Within vdW-DF-cx, a (11-20) thin film of Ag2LaCa2Ge2 (~11 Å thick, indexed on the ordered crystal's axes, outermost Ag replaced by Au) is found to have a work function of 2.9 eV.

Neutral Al on the Ag site (Al_Ag) (next to 4 Ag and 6 Al) in Al7Ag5Y (C2, no. 5) (26-atom host supercell) was studied in OFR2, where its electronic density of states near the Fermi level (within about 0.4 eV) equals 0.274 states/eV per atom.